Calculations on cubic SrTiO$_{3}$(100) on top of cubic LaP(100) with r²SCAN+rVV10 with HSE06 band edges yield a valence band discontinuity ΔE$_{v}$ (positive if higher in the film) of -3.07 eV and a conduction band discontinuity ΔE$_{c}$ (positive if higher in the film) of 0.196 eV.
With r²SCAN+rVV10 with HSE06 band edges, we obtain for P-3m1 La2O3(0001) on Fd-3m Si(111) a valence band discontinuity ΔE$_{v}$ (positive if higher in the film) of -3.38 eV. Measurements on the interface of Si with La2O3 find a valence band offset of 3 eV (Si's edge is the higher, film, XPS).
Calculations on B1 MgO(100) on top of cubic CsF(100), fit 2 with r²SCAN+rVV10 with HSE06 band edges yield a valence band discontinuity ΔE$_{v}$ (positive if higher in the film) of 1.54 eV and a conduction band discontinuity ΔE$_{c}$ (positive if higher in the film) of 0.891 eV.
With r²SCAN+rVV10 with HSE06 band edges, we obtain for cubic ZnS(110) on top of monoclinic ZnSiO$_{3}$(100) a valence band discontinuity ΔE$_{v}$ (positive if higher in the film) of 2.05 eV and a conduction band discontinuity ΔE$_{c}$ (positive if higher in the film) of -0.0970 eV.
With r²SCAN+rVV10 with HSE06 band edges, we obtain for trigonal Si$_{3}$N$_{4}$(10-10) on top of cubic SiGe(110) a valence band discontinuity ΔE$_{v}$ (positive if higher in the film) of -2.16 eV and a conduction band discontinuity ΔE$_{c}$ (positive if higher in the film) of 2.97 eV.
With r²SCAN+rVV10 with HSE06 band edges, we obtain for Pnma BiCuS2(001) on Pnma CuSbS2(001) a valence band discontinuity ΔE$_{v}$ (positive if higher in the film) of -0.137 eV and a conduction band discontinuity ΔE$_{c}$ (positive if higher in the film) of -0.575 eV.
Calculations on cubic KBr(100) on top of orthorhombic Te$_{2}$SO$_{7}$(010) with r²SCAN+rVV10 with HSE06 band edges yield a valence band discontinuity ΔE$_{v}$ (positive if higher in the film) of 2.59 eV and a conduction band discontinuity ΔE$_{c}$ (positive if higher in the film) of 3.28 eV.
With r²SCAN+rVV10 with HSE06 band edges, we obtain for B1 LiF(100) on top of orthorhombic SrHfO$_{3}$(010) a valence band discontinuity ΔE$_{v}$ (positive if higher in the film) of -2.98 eV and a conduction band discontinuity ΔE$_{c}$ (positive if higher in the film) of 3.13 eV.
With r²SCAN+rVV10 with HSE06 band edges, we obtain for orthorhombic Zn$_{2}$SnO$_{4}$(001) [spinel (100)] on top of cubic LaP(100) a valence band discontinuity ΔE$_{v}$ (positive if higher in the film) of -2.84 eV and a conduction band discontinuity ΔE$_{c}$ (positive if higher in the film) of -0.0999 eV.
With r²SCAN+rVV10 with HSE06 band edges, we obtain for NaCl-type LiH(100) on top of tetragonal Pb$_{2}$ZrTiO$_{6}$(110) [perovskite (100)] a valence band discontinuity ΔE$_{v}$ (positive if higher in the film) of 0.895 eV.
Calculations on cubic ZnS(110) on top of orthorhombic Sc$_{2}$Se$_{3}$(001) with r²SCAN+rVV10 with HSE06 band edges yield a valence band discontinuity ΔE$_{v}$ (positive if higher in the film) of -0.930 eV and a conduction band discontinuity ΔE$_{c}$ (positive if higher in the film) of 1.22 eV.
Calculations on cubic KCl(100) on top of monazite-type LaVO$_{4}$(001) with r²SCAN+rVV10 with HSE06 band edges yield a valence band discontinuity ΔE$_{v}$ (positive if higher in the film) of 0.350 eV and a conduction band discontinuity ΔE$_{c}$ (positive if higher in the film) of 1.83 eV.
Calculations on cubic SrO(100) on top of cubic LaN(100) with r²SCAN+rVV10 with HSE06 band edges yield a valence band discontinuity ΔE$_{v}$ (positive if higher in the film) of -2.49 eV and a conduction band discontinuity ΔE$_{c}$ (positive if higher in the film) of 1.64 eV.
Calculations on TiO$_{2}$(110) [P4$_{2}$/mnm] on top of SiC(110) [F-43m] with r²SCAN+rVV10 with HSE06 band edges yield a valence band discontinuity ΔE$_{v}$ (positive if higher in the film) of -1.39 eV and a conduction band discontinuity ΔE$_{c}$ (positive if higher in the film) of -0.237 eV.
Calculations on orthorhombic Si$_{2}$N$_{2}$O(100) on top of tetragonal Ca$_{3}$BN$_{3}$(110), fit 2 with r²SCAN+rVV10 with HSE06 band edges yield a valence band discontinuity ΔE$_{v}$ (positive if higher in the film) of -2.99 eV and a conduction band discontinuity ΔE$_{c}$ (positive if higher in the film) of 2.37 eV.
Calculations on tetragonal WO$_{3}$(001) on top of C-type Ho$_{2}$O$_{3}$(100) with r²SCAN+rVV10 with HSE06 band edges (remark: 4f levels left out) yield a valence band discontinuity ΔE$_{v}$ (positive if higher in the film) of -0.748 eV and a conduction band discontinuity ΔE$_{c}$ (positive if higher in the film) of -4.62 eV.
Calculations on α-SeO$_{2}$(100) on top of trigonal MgAl$_{2}$C$_{2}$(10-11) with r²SCAN+rVV10 with HSE06 band edges yield a valence band discontinuity ΔE$_{v}$ (positive if higher in the film) of -3.16 eV and a conduction band discontinuity ΔE$_{c}$ (positive if higher in the film) of -0.670 eV.
Calculations on cubic NaCl(100) on top of tetragonal LaOBr(001) with r²SCAN+rVV10 with HSE06 band edges yield a valence band discontinuity ΔE$_{v}$ (positive if higher in the film) of 0.189 eV and a conduction band discontinuity ΔE$_{c}$ (positive if higher in the film) of 1.85 eV.
Calculations on F-43m ScPdSb(100) on P4/nmm LaOBr(001) with r²SCAN+rVV10 with HSE06 band edges yield a valence band discontinuity ΔE$_{v}$ (positive if higher in the film) of 4.20 eV and a conduction band discontinuity ΔE$_{c}$ (positive if higher in the film) of -0.423 eV.
Calculations on rhombohedral LaAlO$_{3}$(11-20) on top of monoclinic InNbO$_{4}$(110) with r²SCAN+rVV10 with HSE06 band edges yield a valence band discontinuity ΔE$_{v}$ (positive if higher in the film) of 0.810 eV and a conduction band discontinuity ΔE$_{c}$ (positive if higher in the film) of 1.18 eV.
With r²SCAN+rVV10 with HSE06 band edges, we obtain for P63/mmc BN(0001) on R-3m Ca2PI(10-14), fit 2 a valence band discontinuity ΔE$_{v}$ (positive if higher in the film) of -2.53 eV and a conduction band discontinuity ΔE$_{c}$ (positive if higher in the film) of 0.664 eV.
With r²SCAN+rVV10 with HSE06 band edges, we obtain for orthorhombic PbCl$_{2}$(001) on top of monoclinic Te$_{2}$O$_{5}$(100) a valence band discontinuity ΔE$_{v}$ (positive if higher in the film) of 0.105 eV and a conduction band discontinuity ΔE$_{c}$ (positive if higher in the film) of 1.03 eV.
With r²SCAN+rVV10 with HSE06 band edges, we obtain for B1 MgO(100) on top of tetragonal PbTiO$_{3}$(210) a valence band discontinuity ΔE$_{v}$ (positive if higher in the film) of -1.25 eV and a conduction band discontinuity ΔE$_{c}$ (positive if higher in the film) of 2.59 eV.
Calculations on zircon-type HfSiO$_{4}$(101) on top of cubic GaN(110) with r²SCAN+rVV10 with HSE06 band edges yield a valence band discontinuity ΔE$_{v}$ (positive if higher in the film) of -2.30 eV and a conduction band discontinuity ΔE$_{c}$ (positive if higher in the film) of 1.99 eV.
Calculations on monoclinic ScNbO$_{4}$(110) on top of cubic Li$_{2}$Se(110) with r²SCAN+rVV10 with HSE06 band edges yield a valence band discontinuity ΔE$_{v}$ (positive if higher in the film) of -2.44 eV and a conduction band discontinuity ΔE$_{c}$ (positive if higher in the film) of -0.983 eV.
With r²SCAN+rVV10 with HSE06 band edges, we obtain for F-43m CdS(110) on Pm-3m RbGeI3(110) a valence band discontinuity ΔE$_{v}$ (positive if higher in the film) of -1.30 eV and a conduction band discontinuity ΔE$_{c}$ (positive if higher in the film) of 0.450 eV.
With r²SCAN+rVV10 with HSE06 band edges, we obtain for F-43m BP(110) on C2/c Ta2O5(110) a valence band discontinuity ΔE$_{v}$ (positive if higher in the film) of 2.84 eV and a conduction band discontinuity ΔE$_{c}$ (positive if higher in the film) of 0.107 eV.
Calculations on cubic BaSnO$_{3}$(100) on top of cubic CdS(100), fit 2 with r²SCAN+rVV10 with HSE06 band edges yield a valence band discontinuity ΔE$_{v}$ (positive if higher in the film) of -1.00 eV and a conduction band discontinuity ΔE$_{c}$ (positive if higher in the film) of -0.527 eV.
With r²SCAN+rVV10 with HSE06 band edges, we obtain for cubic BaSnO$_{3}$(110) on top of cubic InP(110) a valence band discontinuity ΔE$_{v}$ (positive if higher in the film) of -2.85 eV and a conduction band discontinuity ΔE$_{c}$ (positive if higher in the film) of -1.65 eV.
With r²SCAN+rVV10 with HSE06 band edges, we obtain for cubic CaF$_{2}$(110) on top of cubic HfPdSn(110) a valence band discontinuity ΔE$_{v}$ (positive if higher in the film) of -6.73 eV and a conduction band discontinuity ΔE$_{c}$ (positive if higher in the film) of 2.19 eV.
With r²SCAN+rVV10 with HSE06 band edges, we obtain for cubic ZnSe(110) on top of orthorhombic SrCO$_{3}$(001) a valence band discontinuity ΔE$_{v}$ (positive if higher in the film) of 1.44 eV and a conduction band discontinuity ΔE$_{c}$ (positive if higher in the film) of -2.62 eV.
With r²SCAN+rVV10 with HSE06 band edges, we obtain for cubic SrTiO$_{3}$(110) on top of mullite-type Bi$_{2}$Al$_{4}$O$_{9}$(010) a valence band discontinuity ΔE$_{v}$ (positive if higher in the film) of -0.869 eV and a conduction band discontinuity ΔE$_{c}$ (positive if higher in the film) of -1.39 eV.